crystal, symmetry, system, method, result
CsInSe, Cmcm, -, PET-MAD-S 1.6 (machine-learned potential), lowest zone-center optical phonon frequency (negative if imaginary) 34.34 cm⁻¹
AlZr6Sn, P-6m2, -, PBEsol, "lowest zone-center optical phonon frequency (negative if imaginary) 70.99 cm⁻¹; phonon-limited basal-plane resistivity at room temperature 119.3 uOhm cm; ρc (phonon-limited, 300 K) 41.22 uOhm cm; electron-phonon interaction constant lambda 0.446; 300 K electron mean free path 3.624 nm"
Pb4Se2STe, Cm, -1% axial strain in the [001] direction, PET-MAD-S 1.6 (machine-learned potential), lowest zone-center optical phonon frequency (negative if imaginary) 26.41 cm⁻¹
MgO2, Pa-3, -4.5% biaxial strain in the (001) plane, HISS, lowest zone-center optical phonon frequency (negative if imaginary) 212.3 cm⁻¹